First-principles data

Calculations on Si–N bond scission by H3PO4 in water for the SiH(NH2)2–NHSiH3 cluster model of H-rich SiN_x or polysilazane (3 additional explicit water molecules, 1 M etchant, associative mechanism) with ωB97M-V/SMD//B3LYP-D4 (remark: this method missed its lab check) yield a Gibbs energy of the third intermediate relative to the separated reactants (adduct, 25 °C) of -43.3 kJ/mol, a Gibbs energy of the fourth intermediate relative to the separated reactants (adduct, 25 °C) of -80.0 kJ/mol, a Gibbs energy of the fifth transition state relative to the separated reactants (Si-N breaks, 25 °C) of -60.4 kJ/mol and a Gibbs energy of the product complex relative to the separated reactants (25 °C) of -95.3 kJ/mol. With CCSD(T)//PBE0-D3(BJ), we obtain for the gas-phase reaction MoCpH(CO)3 → MoH(CO)3 + Cp (remark: not checked against measurements) a bond dissociation enthalpy at 298 K of 516.6 kJ/mol.